1. CaO (space group P63/mmc), +1.5% biaxial strain in the (0001) plane, other dimensions held: PBEsol frequency of the lowest Γ-point optical mode (negative values denote imaginary frequencies) 171.4 1/cm, average high-frequency dielectric constant 3.924, polarization-averaged long-wavelength refractive index 1.981, linear birefringence (e-ray index minus o-ray index) 0.034; vs experiment: unstrained CaO (Fm-3m): electronic permittivity = 3.4 (square of refractive index); unstrained CaO (cubic, Fm-3m): refractive index = 1.838 (at 589 nm, 298 K)